Relaxed structures from a DFT study of Fe on Ga's site at the Sb core of the 90° Shockley partial in GaSb (F-43m)

They can include metastable forms and reference structures, such as a clean host or a free molecule. Learned potentials proposed many of the starting structures, and made any amorphous part.

The defect in the dipole's cell (FeGa287Sb288, charge +1, net moment 4 μB), relaxed in r2SCAN:
576
Lattice="21.2393 -21.3152 0.0118 23.7565 21.3152 -0.032 0 0 17.3492" pbc="T T T"
Sb 22.114 -18.204 0.012
Ga 24.593 -17.308 0.012
Sb 24.481 -14.65 0.008
Sb 16.971 -14.632 0.008
Ga 19.478 -13.747 0.01
Ga 26.95 -13.719 0.003
Sb 11.883 -11.088 0.017
Sb 19.44 -11.083 0.008
Sb 26.915 -11.077 0.001
Ga 21.948 -10.204 0.005
Sb 29.424 -7.567 -0.004
Sb 21.98 -7.542 0.006
Ga 24.487 -6.656 0.003
Ga 31.917 -6.703 0.017
Ga 9.307 -6.62 0.015
Ga 16.98 -6.642 -0.001
Sb 31.964 -4.058 0.025
Sb 39.191 -4.094 -0.015
Sb 9.215 -3.952 0.018
Sb 24.607 -3.994 0.003
Ga 4.148 -3.103 0.018
Ga 19.653 -3.106 0.001
Ga 27.117 -3.099 -0.002
Sb 20.011 -0.457 0.001
Ga 1.222 0.451 0.032
Sb 22.867 3.104 -0.003
Sb 38.345 3.076 0.007
Sb 15.525 3.231 0.001
Ga 25.395 4.005 -0.002
Ga 40.838 4.021 -0.016
Ga 18.003 4.055 0.001
Sb 33.106 6.611 0.014
Sb 18.074 6.689 0.007
Sb 25.512 6.665 -0.002
Ga 28.037 7.54 0.004
Ga 35.632 7.533 -0.009
Ga 20.559 7.564 -0.002
Sb 13.123 10.182 -0.013
Sb 20.58 10.212 0.003
Sb 28.071 10.208 -0.002
Ga 15.608 11.051 0.028
Ga 23.068 11.108 -0.007
Ga 30.587 11.096 0.011
Sb 23.024 13.766 -0.009
Sb 30.559 13.769 -0.005
Ga 18.048 14.58 -0.013
Ga 25.519 14.655 -0.012
Sb 25.406 17.316 -0.018
Ga 20.39 18.184 -0.016
Sb 3.765 -0.445 0.097
Ga 8.595 0.433 0.081
Ga 33.112 3.918 0.083
Sb 15.575 13.689 0.073
Ga 34.453 -3.205 0.185
Ga 14.951 0.671 0.334
Sb 34.881 -0.616 0.73
Ga 12.66 0.66 1.338
Sb 37.574 -0.646 1.903
Sb 13.228 -3.857 2.005
Sb 11.878 3.151 2.027
Sb 30.625 -11.099 2.148
Ga 13.173 -6.548 2.095
Ga 15.856 -3.044 2.143
Sb 31.226 -0.55 2.132
Ga 26.286 0.453 2.092
Ga 42.498 0.471 2.138
Ga 7.032 4.056 2.122
Ga 14.294 4.142 2.134
Ga 9.418 7.587 2.103
Ga 24.117 18.195 2.147
Sb 18.378 -18.191 2.176
Ga 20.869 -17.294 2.181
Sb 20.743 -14.64 2.176
Sb 28.185 -14.62 2.154
Ga 15.665 -13.772 2.177
Ga 23.236 -13.757 2.173
Sb 15.657 -11.089 2.17
Sb 23.193 -11.1 2.171
Ga 33.126 -10.284 2.164
Ga 10.625 -10.161 2.191
Ga 18.176 -10.197 2.179
Ga 25.682 -10.207 2.172
Sb 33.109 -7.659 2.17
Sb 25.707 -7.556 2.17
Sb 10.636 -7.462 2.179
Sb 18.212 -7.525 2.186
Ga 20.738 -6.653 2.177
Ga 28.2 -6.682 2.163
Sb 5.454 -3.967 2.195
Sb 20.865 -3.989 2.184
Sb 28.29 -4.033 2.164
Ga 37.973 -3.255 2.167
Ga 30.771 -3.157 2.188
Ga 23.392 -3.093 2.169
Ga 7.965 -3.023 2.228
Sb 16.41 -0.427 2.243
Sb 23.732 -0.443 2.15
Ga 18.904 0.447 2.202
Ga 5.076 0.458 2.248
Sb 34.371 2.986 2.246
Sb 4.592 3.103 2.171
Sb 19.158 3.104 2.172
Sb 26.656 3.101 2.151
Ga 36.928 3.908 2.16
Ga 21.656 3.998 2.168
Ga 29.237 3.95 2.159
Sb 29.31 6.631 2.162
Sb 36.906 6.604 2.151
Sb 21.773 6.657 2.168
Sb 14.354 6.753 2.172
Ga 31.853 7.5 2.201
Ga 16.851 7.559 2.175
Ga 24.273 7.558 2.166
Sb 16.854 10.193 2.19
Sb 24.311 10.22 2.165
Sb 31.873 10.199 2.177
Ga 19.334 11.087 2.171
Ga 26.818 11.111 2.164
Sb 19.287 13.736 2.169
Sb 26.79 13.778 2.16
Ga 21.763 14.637 2.16
Ga 29.299 14.68 2.166
Sb 21.644 17.293 2.15
Sb 23.765 20.855 2.156
Ga 35.577 -6.785 2.275
Sb 35.524 -4.153 2.383
Sb 7.666 -0.359 2.413
Fe 33.58 0.506 2.714
Sb 12.67 -0.376 3.871
Ga 12.073 -2.974 4.226
Sb 41.205 -0.459 4.243
Ga 29.918 0.402 4.214
Ga 38.618 0.451 4.176
Ga 10.677 4.102 4.227
Sb 22.121 -18.202 4.349
Sb 24.474 -14.654 4.343
Sb 16.966 -14.647 4.34
Ga 19.474 -13.759 4.343
Ga 26.955 -13.768 4.338
Sb 19.442 -11.096 4.341
Sb 26.902 -11.121 4.337
Ga 29.386 -10.253 4.323
Ga 14.392 -10.155 4.329
Ga 21.949 -10.214 4.34
Sb 21.985 -7.553 4.339
Sb 29.378 -7.621 4.332
Sb 14.41 -7.461 4.303
Ga 31.878 -6.843 4.339
Ga 24.486 -6.657 4.336
Sb 31.867 -4.23 4.334
Sb 24.607 -4 4.333
Ga 19.619 -3.084 4.349
Ga 27.112 -3.107 4.327
Sb 27.406 -0.457 4.292
Ga 1.24 0.459 4.327
Sb 30.473 3.032 4.343
Sb 15.445 3.102 4.279
Sb 22.881 3.104 4.332
Sb 38.31 3.103 4.306
Sb 8.204 3.225 4.324
Ga 17.932 3.984 4.333
Ga 25.411 4 4.319
Ga 40.83 4.004 4.305
Sb 18.042 6.639 4.343
Sb 10.654 6.732 4.258
Sb 25.527 6.667 4.327
Ga 20.533 7.531 4.334
Ga 35.631 7.512 4.328
Ga 13.131 7.596 4.339
Ga 28.053 7.553 4.323
Sb 13.117 10.219 4.343
Sb 20.565 10.186 4.334
Sb 28.095 10.23 4.326
Ga 23.053 11.091 4.333
Ga 30.617 11.141 4.334
Sb 23.012 13.751 4.329
Sb 30.623 13.833 4.327
Ga 18.048 14.601 4.345
Ga 25.505 14.64 4.325
Sb 25.383 17.3 4.317
Ga 20.395 18.205 4.311
Ga 24.599 -17.304 4.351
Sb 11.883 -11.102 4.353
Ga 16.955 -6.605 4.352
Ga 9.389 -6.5 4.357
Sb 39.201 -4.066 4.355
Sb 17.046 -3.932 4.362
Sb 9.411 -3.788 4.359
Ga 4.116 -3.117 4.351
Sb 3.751 -0.456 4.352
Sb 19.991 -0.436 4.422
Ga 15.155 0.431 4.393
Ga 22.543 0.452 4.357
Ga 33.108 3.864 4.415
Sb 33.105 6.576 4.393
Ga 15.618 11.037 4.365
Sb 15.594 13.666 4.401
Ga 34.264 -3.248 4.566
Ga 8.784 0.657 4.682
Sb 33.753 -0.659 5.064
Ga 11.068 0.646 5.692
Sb 31.132 -0.683 6.293
Sb 37.647 -0.503 6.424
Ga 42.479 0.455 6.412
Sb 11.826 3.135 6.375
Ga 9.427 7.573 6.445
Sb 18.353 -18.203 6.51
Ga 20.85 -17.308 6.516
Sb 20.732 -14.649 6.516
Sb 28.183 -14.613 6.523
Ga 23.228 -13.768 6.515
Ga 15.696 -13.744 6.507
Sb 15.67 -11.071 6.494
Sb 23.183 -11.11 6.512
Sb 30.628 -11.105 6.489
Ga 33.117 -10.254 6.524
Ga 10.624 -10.168 6.521
Ga 18.189 -10.196 6.507
Ga 25.673 -10.222 6.503
Sb 25.69 -7.572 6.507
Sb 33.108 -7.629 6.532
Sb 10.634 -7.47 6.522
Sb 18.226 -7.531 6.503
Ga 20.749 -6.656 6.505
Ga 28.183 -6.715 6.503
Ga 13.168 -6.552 6.492
Sb 28.242 -4.073 6.507
Sb 5.428 -3.999 6.51
Sb 20.877 -3.997 6.503
Sb 13.216 -3.859 6.479
Ga 30.73 -3.279 6.489
Ga 37.951 -3.166 6.507
Ga 23.403 -3.1 6.503
Ga 7.927 -3.048 6.507
Sb 23.759 -0.452 6.512
Ga 26.273 0.47 6.482
Sb 4.591 3.117 6.51
Sb 19.134 3.093 6.507
Sb 26.638 3.114 6.496
Ga 14.311 4.002 6.464
Ga 21.647 3.985 6.496
Ga 29.199 3.985 6.475
Ga 37.032 3.98 6.519
Ga 7.043 4.067 6.52
Sb 21.767 6.649 6.502
Sb 14.334 6.652 6.487
Sb 29.295 6.655 6.499
Sb 36.947 6.653 6.497
Ga 16.821 7.525 6.51
Ga 24.272 7.543 6.494
Ga 31.831 7.533 6.527
Sb 16.843 10.169 6.531
Sb 24.308 10.206 6.498
Sb 31.865 10.22 6.51
Ga 19.329 11.059 6.502
Ga 26.815 11.092 6.495
Sb 19.295 13.706 6.497
Sb 26.779 13.758 6.492
Ga 21.762 14.643 6.494
Ga 29.285 14.652 6.49
Sb 21.647 17.304 6.483
Ga 24.122 18.205 6.485
Sb 23.79 20.869 6.462
Ga 35.595 -6.8 6.581
Sb 35.556 -4.173 6.648
Ga 15.81 -3.007 6.553
Sb 7.333 -0.431 6.613
Ga 4.853 0.455 6.556
Ga 18.678 0.451 6.581
Sb 34.522 3.04 6.628
Sb 16.076 -0.347 6.736
Ga 35.203 0.449 6.953
Sb 11.063 -0.411 8.205
Ga 30.126 0.436 8.548
Ga 38.89 0.43 8.542
Sb 14.442 -7.513 8.639
Ga 11.718 -3.006 8.553
Sb 27.541 -0.458 8.602
Sb 41.377 -0.467 8.622
Sb 30.478 3.081 8.635
Ga 10.692 4.083 8.559
Sb 10.646 6.711 8.612
Sb 22.115 -18.205 8.686
Ga 24.593 -17.308 8.687
Sb 24.482 -14.65 8.683
Sb 16.967 -14.638 8.682
Ga 19.475 -13.75 8.686
Ga 26.95 -13.719 8.678
Sb 11.88 -11.097 8.693
Sb 19.438 -11.086 8.683
Sb 26.915 -11.077 8.676
Ga 14.401 -10.193 8.667
Ga 21.946 -10.206 8.68
Ga 29.409 -10.211 8.658
Sb 29.424 -7.566 8.671
Sb 21.979 -7.544 8.682
Ga 24.486 -6.656 8.678
Ga 31.918 -6.706 8.694
Ga 9.306 -6.62 8.69
Ga 16.979 -6.645 8.675
Sb 31.963 -4.058 8.695
Sb 39.2 -4.101 8.651
Sb 9.214 -3.952 8.692
Sb 17.102 -3.982 8.669
Sb 24.605 -3.994 8.68
Ga 4.147 -3.103 8.691
Ga 19.653 -3.107 8.676
Ga 27.116 -3.1 8.672
Sb 20.013 -0.458 8.675
Ga 1.223 0.45 8.704
Ga 22.529 0.455 8.656
Sb 8.267 3.11 8.659
Sb 22.868 3.104 8.669
Sb 38.345 3.059 8.674
Sb 15.526 3.231 8.675
Ga 33.081 3.901 8.73
Ga 25.397 4.004 8.664
Ga 40.838 4.016 8.662
Ga 18.004 4.055 8.674
Sb 33.099 6.598 8.692
Sb 18.074 6.69 8.68
Sb 25.512 6.664 8.67
Ga 28.037 7.538 8.67
Ga 35.627 7.52 8.664
Ga 13.135 7.551 8.652
Ga 20.56 7.564 8.671
Sb 13.124 10.179 8.661
Sb 20.579 10.213 8.676
Sb 28.071 10.206 8.67
Ga 15.611 11.043 8.701
Ga 23.068 11.107 8.666
Ga 30.587 11.093 8.681
Sb 15.581 13.68 8.742
Sb 23.024 13.766 8.663
Sb 30.558 13.768 8.668
Ga 18.053 14.573 8.659
Ga 25.519 14.654 8.662
Sb 25.405 17.315 8.654
Ga 20.396 18.181 8.656
Sb 3.766 -0.446 8.77
Ga 8.594 0.433 8.755
Ga 34.464 -3.264 8.867
Ga 14.952 0.671 9.008
Sb 34.987 -0.688 9.387
Ga 12.661 0.66 10.011
Sb 37.629 -0.662 10.596
Sb 13.227 -3.858 10.68
Sb 11.879 3.151 10.701
Sb 28.185 -14.621 10.829
Ga 23.238 -13.755 10.848
Sb 15.647 -11.106 10.844
Sb 23.195 -11.098 10.845
Sb 30.625 -11.102 10.822
Ga 33.127 -10.29 10.838
Ga 25.685 -10.203 10.847
Sb 33.112 -7.666 10.844
Sb 25.711 -7.55 10.845
Ga 28.206 -6.674 10.838
Ga 13.172 -6.549 10.77
Sb 28.3 -4.018 10.84
Ga 38.001 -3.278 10.844
Ga 23.388 -3.095 10.845
Ga 15.855 -3.044 10.817
Sb 31.099 -0.503 10.801
Sb 23.725 -0.443 10.828
Ga 26.276 0.457 10.77
Ga 42.506 0.47 10.81
Sb 4.593 3.103 10.845
Sb 19.159 3.105 10.846
Sb 26.646 3.104 10.827
Ga 36.93 3.854 10.838
Ga 21.658 3.998 10.842
Ga 29.22 3.961 10.833
Ga 7.032 4.055 10.797
Ga 14.294 4.141 10.808
Sb 29.302 6.638 10.836
Sb 36.882 6.566 10.827
Sb 21.773 6.657 10.842
Sb 14.355 6.752 10.846
Ga 9.418 7.585 10.777
Ga 24.274 7.557 10.839
Sb 24.311 10.22 10.839
Ga 19.335 11.085 10.846
Ga 26.818 11.109 10.838
Sb 19.29 13.733 10.844
Sb 26.79 13.776 10.834
Ga 21.766 14.635 10.835
Ga 29.298 14.68 10.839
Sb 21.647 17.29 10.824
Ga 24.119 18.193 10.821
Sb 23.77 20.854 10.83
Sb 18.383 -18.193 10.85
Ga 20.872 -17.293 10.855
Sb 20.745 -14.639 10.851
Ga 15.651 -13.796 10.852
Ga 10.623 -10.163 10.865
Ga 18.169 -10.208 10.854
Sb 10.634 -7.464 10.854
Sb 18.208 -7.533 10.86
Ga 20.734 -6.658 10.852
Sb 5.453 -3.967 10.868
Sb 20.861 -3.992 10.86
Ga 30.797 -3.161 10.867
Ga 7.963 -3.024 10.902
Sb 16.411 -0.427 10.917
Ga 18.905 0.448 10.876
Ga 5.075 0.457 10.922
Ga 31.846 7.502 10.874
Ga 16.853 7.557 10.85
Sb 16.856 10.191 10.866
Sb 31.87 10.199 10.85
Ga 35.588 -6.817 10.952
Sb 34.285 3.006 10.961
Sb 35.556 -4.189 11.055
Sb 7.665 -0.36 11.088
Ga 33.544 0.438 11.294
Sb 12.67 -0.376 12.545
Ga 12.073 -2.974 12.9
Sb 41.224 -0.464 12.918
Ga 29.878 0.438 12.928
Ga 38.649 0.45 12.877
Ga 10.677 4.101 12.901
Sb 10.655 6.731 12.932
Sb 22.123 -18.202 13.023
Ga 24.601 -17.304 13.025
Sb 24.475 -14.654 13.017
Sb 16.965 -14.649 13.016
Ga 19.474 -13.76 13.017
Ga 26.956 -13.768 13.012
Sb 11.881 -11.106 13.026
Sb 19.442 -11.097 13.016
Sb 26.902 -11.121 13.011
Ga 29.386 -10.254 12.996
Ga 14.39 -10.159 13.003
Ga 21.949 -10.214 13.014
Sb 21.985 -7.553 13.013
Sb 29.378 -7.622 13.006
Sb 14.409 -7.463 12.977
Ga 31.88 -6.851 13.011
Ga 24.487 -6.656 13.011
Ga 16.953 -6.607 13.026
Ga 9.388 -6.5 13.03
Sb 31.876 -4.236 13.012
Sb 39.212 -4.073 13.04
Sb 24.607 -3.999 13.008
Sb 17.044 -3.933 13.037
Sb 9.41 -3.787 13.032
Ga 4.116 -3.118 13.026
Ga 19.617 -3.084 13.024
Ga 27.113 -3.108 13.006
Sb 3.751 -0.457 13.027
Sb 27.385 -0.454 12.979
Ga 1.241 0.459 13.003
Ga 22.54 0.453 13.035
Sb 15.445 3.102 12.954
Sb 22.88 3.105 13.009
Sb 30.443 3.057 13.034
Sb 38.317 3.095 12.991
Sb 8.204 3.224 12.998
Ga 17.933 3.984 13.008
Ga 25.41 4.002 13.001
Ga 40.837 4.005 12.979
Sb 18.043 6.64 13.018
Sb 25.525 6.669 13.004
Ga 20.534 7.531 13.009
Ga 35.628 7.506 13.007
Ga 13.131 7.593 13.013
Ga 28.051 7.553 13.004
Sb 13.119 10.216 13.018
Sb 20.565 10.185 13.01
Sb 28.094 10.23 13.003
Ga 15.621 11.03 13.044
Ga 23.054 11.09 13.009
Ga 30.615 11.144 13.008
Sb 23.013 13.75 13.005
Sb 30.621 13.834 13.001
Ga 18.054 14.594 13.023
Ga 25.506 14.639 13
Sb 25.383 17.299 12.993
Ga 20.405 18.198 12.989
Sb 19.989 -0.436 13.098
Ga 15.155 0.431 13.066
Ga 33.065 3.893 13.142
Sb 33.093 6.592 13.075
Sb 15.601 13.658 13.085
Ga 34.286 -3.289 13.221
Ga 8.783 0.656 13.356
Sb 33.794 -0.697 13.745
Ga 11.068 0.645 14.366
Sb 31.148 -0.674 14.955
Sb 11.826 3.134 15.05
Sb 37.656 -0.501 15.104
Ga 42.482 0.456 15.095
Ga 14.311 4.002 15.139
Ga 9.427 7.573 15.119
Sb 23.792 20.869 15.139
Sb 18.356 -18.202 15.186
Ga 20.853 -17.307 15.19
Sb 20.734 -14.648 15.19
Sb 28.183 -14.613 15.197
Ga 23.23 -13.767 15.188
Ga 15.698 -13.742 15.183
Sb 15.671 -11.069 15.168
Sb 23.185 -11.109 15.186
Sb 30.629 -11.105 15.163
Ga 33.118 -10.255 15.197
Ga 10.624 -10.165 15.194
Ga 18.19 -10.195 15.182
Ga 25.675 -10.22 15.177
Sb 25.693 -7.57 15.181
Sb 33.108 -7.63 15.206
Sb 10.634 -7.468 15.195
Sb 18.226 -7.531 15.177
Ga 20.749 -6.656 15.18
Ga 28.187 -6.711 15.178
Ga 13.168 -6.551 15.165
Sb 28.251 -4.068 15.181
Sb 5.428 -3.999 15.185
Sb 20.876 -3.996 15.176
Sb 13.216 -3.858 15.153
Ga 30.743 -3.277 15.166
Ga 37.952 -3.165 15.184
Ga 23.402 -3.1 15.178
Ga 7.927 -3.048 15.181
Ga 15.809 -3.007 15.228
Sb 23.756 -0.451 15.191
Ga 4.853 0.455 15.231
Ga 26.268 0.472 15.176
Sb 4.591 3.117 15.185
Sb 19.134 3.093 15.182
Sb 26.634 3.116 15.181
Ga 21.646 3.986 15.173
Ga 29.194 3.987 15.189
Ga 37.035 3.985 15.197
Ga 7.043 4.067 15.195
Sb 21.767 6.649 15.178
Sb 14.334 6.652 15.163
Sb 29.293 6.657 15.182
Sb 36.948 6.656 15.174
Ga 16.822 7.524 15.187
Ga 24.271 7.543 15.172
Ga 31.825 7.547 15.212
Sb 16.844 10.167 15.211
Sb 24.308 10.207 15.175
Sb 31.862 10.229 15.185
Ga 19.329 11.058 15.18
Ga 26.815 11.093 15.172
Sb 19.297 13.706 15.178
Sb 26.779 13.759 15.167
Ga 21.763 14.642 15.171
Ga 29.285 14.653 15.165
Sb 21.65 17.303 15.164
Ga 24.124 18.204 15.162
Ga 35.594 -6.796 15.257
Sb 35.555 -4.166 15.335
Sb 7.333 -0.431 15.289
Ga 18.676 0.451 15.256
Sb 34.522 3.049 15.304
Sb 16.074 -0.347 15.411
Ga 35.225 0.463 15.642
Sb 11.064 -0.411 16.88
Ga 11.719 -3.006 17.228
Ga 38.881 0.441 17.231
Ga 10.692 4.084 17.234
Ga 14.404 -10.187 17.341
Ga 29.409 -10.21 17.331
Sb 14.444 -7.508 17.312
Sb 17.103 -3.979 17.344
Sb 27.562 -0.461 17.274
Sb 41.368 -0.465 17.299
Ga 30.166 0.412 17.284
Ga 22.526 0.456 17.334
Sb 8.267 3.111 17.334
Sb 30.509 3.066 17.322
Sb 10.646 6.712 17.287
Ga 13.134 7.553 17.327
